Computed values

body-centered cubic molybdenum, V(Mo) migration, path: a nearest-neighbour hop by RPBE → barrier height for migration 1.24 eV
tungsten mononitride (Pm-3m), Mn(i) migration by optB86b-vdW on r2SCAN geometries (remark: not checked against measurements; a lower path may be missing) → activation energy for migration in three dimensions 5.45 eV, solution energy at the highest saddle point, relative to bulk Mn 5.38 eV
surface vacancy V_Al on Al/Cu-terminated CuAl(100) (C2/m phase), lowest-energy termination of the ideal cut, indices refer to the β = 125° cell by RPBE (remark: the same calculation in r2SCAN missed its lab check on pure metals' adatoms; its lowest form is Al vacancy plus Cu vacancy plus Cu adatom; this ideal face wouldn't be stable in equilibrium) → barrier height for migration along the [0-10] direction 0.63 eV, diffusion activation energy parallel to [0-10], including the defect formation energy, for the stoichiometric crystal at 300 °C 1.33 eV, Em along [0-10] (from the lowest metastable state on the path) 0.61 eV, energy of the saddle point for diffusion in the [0-10] direction with respect to the unreconstructed defect 0.43 eV, hopping barrier across [0-10] 1.53 eV, diffusion activation energy normal to [0-10], including the defect formation energy, for the stoichiometric crystal at 300 °C 2.23 eV
pentatitanium trisilicide (P6_3/mcm), W(i) migration by RPBE on r2SCAN geometries (remark: not checked against measurements) → energy barrier for migration parallel to [001] 0.99 eV, activation energy for migration in three dimensions 2.80 eV, solution energy at the highest saddle point, relative to bulk W 3.83 eV, energy cost of the true interstitial over the most stable form, where it replaces a host atom on its site 0.42 eV, migration barrier for purely interstitial diffusion, without occupying a host lattice site 0.57 eV
diffusion of the Al self-interstitial along the coincidence interface of RuAl(110) with Ti-terminated TiN(111), 13:21 supercell match, relative rotation 11.3°, with the strain (1.7% and -1.2%) applied to TiN by RPBE (remark: the same calculation in r2SCAN missed its lab check; an idealized interface; the defect's lowest form includes an antisite, and might come apart; may depend on the cell's width) → migration activation energy Ea,m parallel to [001] 1.03 eV, migration activation energy Ea,m parallel to [1-10] 1.03 eV
dihafnium silicide (I4/mcm), Hf–vacancy pair on the Si sublattice by DFT (PBEsol) (remark: the same calculation in r2SCAN missed its lab check on diffusion in compounds) → c-axis migration barrier 2.45 eV, Ea of diffusion along [001], formation energy included, stoichiometric material at 300 °C 7.69 eV, migration barrier along the c axis relative to the lowest metastable state on the path 1.68 eV
dititanium nitride (P4_2/mnm), Ag(i) migration by HSE06 on r2SCAN geometries (remark: not checked against measurements; a hybrid on so coarse a k-mesh is unreliable in a metal) → energy barrier for migration parallel to [001] 0.43 eV
TiN (Fm-3m), Co migration by the interstitial mechanism by RPBE on r2SCAN geometries (remark: not checked against measurements) → activation energy for migration in three dimensions 1.01 eV, solution energy at the highest saddle point, relative to bulk Co 6.78 eV
zinc-blende SiGe (F-43m), S(i) migration, an ordered alloy, path: the lowest for long-range travel, charge 0 by DFT (PBEsol) (remark: not checked against measurements) → barrier height for migration 1.35 eV
molybdenum mononitride (Pnma), W diffusion by exchange with a vacancy, replacing molybdenum, paired with a molybdenum vacancy, with b < c < a by optB86b-vdW on r2SCAN geometries (remark: not checked against measurements; the perfect host can distort, which makes this less sure; activation energies built on it missed their lab check) → energy barrier for migration parallel to [100] 2.98 eV, upper bound on the migration barrier for three-dimensional diffusion 3.17 eV, E_saddle,max (solute hops) − E_min (solute–vacancy pair) 2.58 eV
self-adsorbed W atom on the (110) plane of body-centred cubic W, surface reconstruction not considered by DFT (r2SCAN) (remark: this method missed its lab check) → barrier height for migration along the [001] direction 0.96 eV, Ea (E_f + Em) for diffusion along [001] 2.27 eV, hopping barrier across [001] 0.96 eV, diffusion activation energy (formation + migration) across [001] 2.27 eV
C54-titanium disilicide, O(i) migration, path: the lowest for long-range travel along one line by DFT (PBEsol) (remark: not checked against measurements) → barrier height for migration 0.41 eV
Zr4Al3 intermetallic (P6/mmm), zirconium–aluminum divacancy by DFT (PBEsol) (remark: the same calculation in r2SCAN missed its lab check on diffusion in compounds) → in-plane migration energy Em (⊥ c) 1.43 eV, sum of defect formation energy and basal-plane migration barrier, stoichiometric crystal at 300 °C 5.57 eV, in-plane (basal) migration barrier Em (reference: lowest metastable intermediate on the path) 1.34 eV
Ta4N3 (tantalum nitride) (I4/mmm), Al diffusion by exchange with a vacancy, ordered-alloy cell, substitutional defect at Ta as a complex with a Ta monovacancy by DFT (r2SCAN) (remark: not checked against measurements; activation energies built on it missed their lab check) → migration barrier within the (001) plane 4.01 eV, upper bound on the migration barrier for three-dimensional diffusion 4.77 eV, E_saddle,max (solute hops) − E_min (solute–vacancy pair) 1.68 eV
zinc-blende aluminium arsenide, Cu(i) migration, path: the lowest for long-range travel, charge +1 by DFT (PBEsol) (remark: not checked against measurements) → barrier height for migration 0.34 eV, volume of migration, defined as +∂Em/∂p -0.8 Å³, strain derivative of the migration barrier for biaxial strain in the (001) plane (tensile positive) 4 meV/%, min. dE_m/dε over orientations (uniaxial stress ∥ [110], tensile ε > 0) 1 meV/%, upper limit over orientations of the slope of hopping barrier versus tensile strain, uniaxial loading along [110] 3 meV/%
tantalum mononitride (P-6m2), Al diffusion by exchange with a vacancy, substituting for N, as a complex with a vacant N site by HSE06 on r2SCAN geometries (remark: not checked against measurements; an upper bound; a hybrid on so coarse a k-mesh is unreliable in a metal; activation energies built on it missed their lab check) → migration barrier within the (001) plane 4.38 eV
Nb (Im-3m), Co migration by the vacancy mechanism, on Nb's site, paired with a vacancy of Nb by DFT (r2SCAN) (remark: not checked against measurements) → activation energy for migration in three dimensions 1.48 eV, E_saddle,max (solute hops) − E_min (solute–vacancy pair) 1.48 eV, vacancy–solute binding energy, positive for attraction 0.32 eV
the Al vacancy on Al-terminated D022 Al3Ti(110), ideal cut, lowest-energy termination by RPBE (remark: the same calculation in r2SCAN missed its lab check on pure metals' adatoms; uses lower magnetic states in which it wasn't relaxed) → barrier height for migration along the [-110] direction 0.63 eV, diffusion activation energy parallel to [-110], including the defect formation energy, for the stoichiometric crystal at 300 °C 1.91 eV, hopping barrier across [-110] 0.98 eV, diffusion activation energy normal to [-110], including the defect formation energy, for the stoichiometric crystal at 300 °C 2.26 eV
W2C (P-31m), Ni migration by the vacancy mechanism, on W's site, paired with a vacancy of W by RPBE on r2SCAN geometries (remark: not checked against measurements; activation energies built on it missed their lab check) → migration barrier within the (001) plane 2.76 eV, upper bound on the migration barrier for three-dimensional diffusion 2.78 eV, E_saddle,max (solute hops) − E_min (solute–vacancy pair) 1.27 eV
vacant Si site on the (11-20) surface of C40-phase TaSi2 with mixed Si/Ta termination, unreconstructed, termination with the lowest surface energy by DFT (PBEsol) (remark: the same calculation in r2SCAN missed its lab check on pure metals' adatoms; its lowest form is Si vacancy plus Si on Ta's site plus Ta on Si's site; this ideal face wouldn't be stable in equilibrium) → barrier height for migration along the [001] direction 1.94 eV, diffusion activation energy parallel to [001], including the defect formation energy, for the stoichiometric crystal at 300 °C 3.34 eV, Em along [001] (from the lowest metastable state on the path) 1.77 eV, hopping barrier across [001] 1.48 eV, diffusion activation energy normal to [001], including the defect formation energy, for the stoichiometric crystal at 300 °C 2.89 eV, Em across [001] (from the lowest metastable state on the path) 1.32 eV
PdAl intermetallic (P2_13), Pd vacancy by DFT (r2SCAN) (remark: this method missed its lab check on diffusion in compounds) → barrier height for migration 1.99 eV, activation energy for diffusion (formation + migration), stoichiometric crystal at 300 °C 3.64 eV
ruthenium vacancy on the Ru/Si-terminated (211) face of RuSi in the CsCl structure, surface reconstruction not considered by RPBE (remark: the same calculation in r2SCAN missed its lab check on pure metals' adatoms; a lower path may exist; this ideal face wouldn't be stable in equilibrium) → hopping barrier across [01-1] 2.95 eV
Ru2Si (Pnma), interstitial Ru by DFT (r2SCAN) (remark: this method missed its lab check on diffusion in compounds; its lowest form is Ru on Si's site plus Si interstitial) → migration energy Em (∥ b) 1.02 eV, b-axis diffusion activation energy, E_f + Em, stoichiometric crystal at 300 °C 4.56 eV, migration barrier along the b axis relative to the lowest metastable state on the path 0.42 eV, c-axis migration barrier 1.02 eV, Ea of diffusion along [001], formation energy included, stoichiometric material at 300 °C 4.56 eV, migration barrier along the c axis relative to the lowest metastable state on the path 0.42 eV
aluminum adatom on the L1_2-type Al3Li(111) face terminated by both aluminum and lithium, most stable rearrangement of the surface atoms found with 1×1 periodicity by RPBE (remark: the same calculation in r2SCAN missed its lab check on pure metals' adatoms; its lowest form is Al on Li's site plus Li adatom; this form of the face wouldn't be stable in equilibrium) → barrier height for migration along the [10-1] direction 0.87 eV, diffusion activation energy parallel to [10-1], including the defect formation energy, for the stoichiometric crystal at 300 °C 1.29 eV, Em along [10-1] (from the lowest metastable state on the path) 0.66 eV, hopping barrier across [10-1] 0.87 eV, diffusion activation energy normal to [10-1], including the defect formation energy, for the stoichiometric crystal at 300 °C 1.29 eV, Em across [10-1] (from the lowest metastable state on the path) 0.66 eV
diffusion of the Si vacancy in bulk B20 CoSi by DFT (r2SCAN) (remark: this method missed its lab check; not relaxed in its magnetic state) → migration energy (Em) 1.07 eV
diffusion of the Si vacancy along the coincidence interface of tetragonal MoSi2(110) with bcc Ta(110), matched at 3:7 surface cells, rotated by 24.7°, Ta strained by 1.4% and -3.1% by DFT (r2SCAN) (remark: this method missed its lab check; an idealized interface) → migration activation energy Ea,m parallel to [-111] 0.76 eV, in-plane migration barrier perpendicular to [-111] 0.76 eV, lowest activation energy for migration along the boundary minus that in the bulk 0.18 eV, migration barrier in the easiest direction minus the bulk's, plus the segregation energy -0.53 eV
the Zr vacancy on Si-terminated C49 ZrSi2(130), ideal cut, lowest-energy termination by DFT (PBEsol) (remark: the same calculation in r2SCAN missed its lab check on pure metals' adatoms; its lowest form is Si vacancy plus Zr vacancy plus Si adatom; a lower path may exist; a lower form of the defect may exist; this ideal face wouldn't be stable in equilibrium) → barrier height for migration along the [001] direction 2.57 eV, diffusion activation energy parallel to [001], including the defect formation energy, for the stoichiometric crystal at 300 °C 3.03 eV, Em along [001] (from the lowest metastable state on the path) 2.43 eV
nickel monoaluminide (Pm-3m), Sn diffusion by exchange with a vacancy, substituting for Al, as a complex with a vacant Al site by DFT (r2SCAN) (remark: not checked against measurements; an upper bound; activation energies built on it missed their lab check) → activation energy for migration in three dimensions 2.34 eV, E_saddle,max (solute hops) − E_min (solute–vacancy pair) 1.77 eV
divanadium nitride (P-31m), Ru(i) migration by PBEsol on r2SCAN geometries (remark: not checked against measurements) → migration barrier within the (001) plane 1.92 eV, activation energy for migration in three dimensions 2.78 eV, solution energy at the highest saddle point, relative to bulk Ru 6.88 eV
ZrSiO4 (I41/amd), F migration by the interstitial mechanism, path: the lowest for long-range travel along one line, charge -1 by DFT (PBEsol) (remark: not checked against measurements) → barrier height for migration 0.03 eV
rhodium adatom on the (110) face of fcc rhodium, supercell enlarged to 160 sites, unreconstructed by RPBE (remark: the same calculation in r2SCAN missed its lab check) → barrier height for migration along the [-110] direction 0.50 eV, hopping barrier across [-110] 0.78 eV
the Ru vacancy on hcp Ru(11-21), ideal cut by RPBE (remark: the same calculation in r2SCAN missed its lab check on pure metals' adatoms; this ideal face wouldn't be stable in equilibrium; the path runs obliquely to this direction) → barrier height for migration along the [1-10] direction 1.13 eV, hopping barrier across [1-10] 1.13 eV